Simulation summary

When Mg2Zn3SSe4 in R3m (+1.6% biaxial strain in the (10-10) plane, other dimensions held) is calculated with GGA-PBEsol (remark: without LO-TO splitting), the highest-frequency Γ mode without LO–TO splitting is 319 cm^-1.